DFT results

- Na3AlF6 (Fm-3m): PBEsol CBM effective mass 0.57 mₑ